[PET-OMAD-S (machine-learned potential)] ordered InP0.4As0.4Sb0.2 in I-4m2: Hill shear modulus = 24.69 GPa, Young's modulus (Voigt–Reuss–Hill average) = 64.35 GPa, second-order elastic constant C11 = 92.28 GPa, second-order elastic constant C12 = 27.27 GPa, second-order elastic constant C13 = 44.28 GPa, second-order elastic constant C33 = 74.38 GPa
[HSE06 hybrid DFT] ordered CdS0.25Se0.75 in Pmmm (remark: doubtful): calculated smallest direct gap = 0.655 eV
[HSEsol] Li4RaSb2 in R-3m, biaxial ε∥ = -0.5%, (0001) plane: calculated energy gap = 0.93 eV
[r2SCAN+rVV10] Sr2BaPbTe4 in P2/m: calculated smallest direct gap = 2.303 eV
[PBEsol+SOC] Ca2RuZnO6 in I4/m: density of electronic states g(E) within roughly 0.2 eV on either side of the Fermi level = 0.373 states/eV per atom, largest local spin magnetic moment μ_spin = 1.255 μ_B, maximum absolute m_orb over all atomic sites = 0.034 μ_B
[r2SCAN meta-GGA] Lu2ZnTiO6 in R-3 (remark: doubtful): CBM effective mass = 2.14 mₑ
[DFT (PBEsol)] α-tin(II) sulfide in Pnma, 3 GPa: calculated energy gap = 0.21 eV [experiment: SnS (orthorhombic, Pnma) at ambient pressure: band gap = 1.08 eV (single crystal, 300 K, indirect, optical absorption)]
[rVV10] MoSSe in P2_1/m: frequency of the lowest Γ-point optical mode (negative values denote imaginary frequencies) = 120.6 cm-1
[HSE06 hybrid DFT] LaCuAlGa2 in Fmm2: density of electronic states g(E) within roughly 0.4 eV on either side of the Fermi level = 0.269 states/eV per atom, largest normal-mode wavenumber at the simulation cell's Brillouin-zone center = 313.0 cm-1, E_mix (ref. LaCuGa3 and LaCuAl3, both I4mm) = 23.31 meV per atom
[r2SCAN+D3(BJ)] ZrPt2S3Se3 in P3m1: frequency of the lowest Γ-point optical mode (negative values denote imaginary frequencies) = 24.03 cm-1
[r2SCAN meta-GGA] BiSb3Ge2O10 in P1: direction-averaged optical dielectric constant = 4.512, static refractive index n(0) averaged over directions = 2.124
[HSE06 hybrid DFT] Ge2BiSbSe5 in Cm, +1% uniaxial strain along [100]: calculated energy gap = 0.43 eV
[r2SCAN meta-GGA] ordered CaS0.5Se0.5 in R-3m, -0.75% [0001] uniaxial strain: mean strain normal to the load axis = 0.197 %
[TASK] GaPbIO6 in P312, under biaxial strain of +1% in the (0001) plane, other dimensions fixed: calculated smallest direct gap = 3.138 eV
[LAK] Ti3Zn2Al in P4/mmm: cell volume per atom = 16.1 Å³/atom
[DFT (PBEsol)] Ga5AlP4As2 in P3m1: frequency of the lowest Γ-point optical mode (negative values denote imaginary frequencies) = 41.28 cm-1
[r2SCAN meta-GGA] CoAu3 in R-3m: crystal density = 16.59 g/cc, mean distance to the closest neighbouring atom = 2.727 Å, lattice parameter a = 2.840 Å, c-axis length = 27.92 Å, average distance from the Au site to its 12 nearest neighbors = 2.871 Å
[HSE06+D3(BJ)] TiNb3S8 in R3m: calculated energy gap = 0.00 eV
[optB88-vdW] InGeSb2 in R-3m: density of electronic states g(E) within roughly 0.2 eV on either side of the Fermi level = 0.572 states/eV per atom, average Fermi velocity = 9.334 10⁵ m/s
[PET-MAD-S 1.6 (machine-learned potential)] ordered LiInSe1.5Te0.5 in C2: B0 = 31 GPa
[LDA+U] Mo2CrS2Se4 in P3m1, -2% biaxial strain in the (0001) plane (remark: not the ground state; doubtful): E(ε) − E(0) = 11.26 meV per atom, direction-averaged in-plane stress σip (positive for tension) = -4.929 GPa
[N12] tetragonal yttrium dicarbide in I4/mmm (remark: without LO-TO splitting): top zone-centre optical mode = 1713 cm-1
[DFT-LDA] SrGa2P2 in P63/mmc: cell volume per atom = 21.2 Å³/atom
[DFT (PBEsol)] ordered K0.5Na0.5TaO3 in Fm-3m: B0 = 206 GPa